| compound | space group | system | method | remark | surface energy γ [J/m^2] |
|---|---|---|---|---|---|
| tetragonal SnS (tin(II) sulfide) | P4/nmm | (001) surface plane, d_slab = 17.2 Å | HSE06 hybrid DFT | doubtful: it includes the strain energy of another functional's geometry | -0.12 |
| tetragonal Ni₃Ga₂Al | P4/mmm | (110) surface plane, d_slab = 8.1 Å | HSE12 | doubtful: it includes the strain energy of another functional's geometry | 1.49 |
| tetragonal Ti₄VPd₃ | P4/mmm | (110) surface plane, d_slab = 10.2 Å | DFT (PBEsol) | - | 2.09 |
| rhombohedral Ta₂Nb₂C₃ | R-3m | (10-11) surface plane, d_slab = 10.7 Å | optB88-vdW | doubtful: it includes the strain energy of another functional's geometry | 3.11 |
| Hf5Te4 | I4/m | (101) surface, 7.0 Å film | SOGGA | doubtful: it includes the strain energy of another functional's geometry | 1.33 |
| cubic Mn₂IrAl | F-43m | (110) surface plane, d_slab = 8.3 Å | r²SCAN+rVV10 | - | 2.09 |
| monoclinic CaZnP | C2/m | (001) surface plane, d_slab = 6.3 Å | HSE06 hybrid DFT | - | 0.52 |
| Ti2CoZn | P4/mmm | (110) surface, 4.2 Å film | r²SCAN+rVV10 | - | 2.08 |
| KTaN2 | I-42d | (110) surface, 4.1 Å film | DFT (PBEsol) | - | 1.72 |
| hexagonal LaZnSi | P6₃/mmc | (11-20) surface plane, d_slab = 8.3 Å | r2SCAN meta-GGA | - | 1.36 |
| rhombohedral NaCd₄P₃ | R-3m | (11-20) surface plane, d_slab = 4.3 Å | r²SCAN+D3(BJ)+SOC | doubtful: it includes the strain energy of another functional's geometry | 0.69 |
| rhombohedral SrMgAgZn | R3m | (11-20) surface plane, d_slab = 7.0 Å | DFT (PBEsol) | - | 0.76 |
| orthorhombic TaFeSi | Pnma | (100) surface plane, d_slab = 6.1 Å | r2SCAN meta-GGA | - | 3.04 |
| Au2Cu | I4/mmm | (001) surface, 11.4 Å film | HSE06 hybrid DFT | doubtful: it includes the strain energy of another functional's geometry | 0.77 |
| Pt7Ga2Sn | I4/mmm | (100) surface, 4.0 Å film | LDA (VWN) | doubtful: it includes the strain energy of another functional's geometry | 1.92 |
| tetragonal GaSb (gallium(III) antimonide) | I-4m2 | (100) surface plane, d_slab = 5.5 Å | SevenNet-l3i5 (machine-learned potential) | - | 0.15 |
| pyrite-type platinum(IV) oxide | - | (001) surface plane, d_slab = 12.3 Å | MACE-MPA-0 (machine-learned potential) | - | 1.18 |
| monoclinic Pd₇Ni₅ | C2/m | (100) surface plane, d_slab = 16.3 Å | MEAM (force field) | - | 1.67 |
| orthorhombic Cu₂HgSiSe₂Te₂ | Fmm2 | (110) surface plane, d_slab = 14.8 Å | PET-OMat-S (machine-learned potential) | - | 0.32 |
| tetragonal Cs₂NbCl₄I₂ | I4/mmm | (100) surface plane, d_slab = 7.7 Å | r2SCAN meta-GGA | - | 0.10 |
| valentinite (diantimony trioxide) | - | (001) surface plane, d_slab = 8.1 Å | MACE-MPA-0 (machine-learned potential) | - | 0.62 |
| ThAsS | P4/nmm | (100) surface, 7.9 Å film | r²SCAN+SOC | doubtful: it includes the strain energy of another functional's geometry | 0.87 |
| orthorhombic Sr₃InAlSi₂ | Imm2 | (010) surface plane, d_slab = 7.2 Å | PET-OMAD-S (machine-learned potential) | - | 0.74 |
| trigonal Fe₂Co₃Pd₃ | P3m1 | (11-20) surface plane, d_slab = 5.3 Å | HSE06 hybrid DFT | doubtful: it includes the strain energy of another functional's geometry | 1.86 |